First-principles data

Crystal & Case & Functional & Remark & Oxygen-17 quadrupolar coupling C_Q [MHz] \\
\hline
amorphous In-Zn oxide (In:Zn = 2:1) & O atom (bonded to 4 In; 2.28 Å from the defect) at an O vacancy (charge +2; the missing O was bonded to 4 In; nearest metals In at 2.1 Å, In at 2.3 Å, In at 2.5 Å, In at 2.6 Å and In at 3.3 Å) & HSE06 on r²SCAN geometries & such values missed their lab check; a learned potential made the glass & 2.94 \\